Rb2LiPS4 [P4_2/nnm] by r2SCAN+rVV10 -> computed E_gap 2.0 eV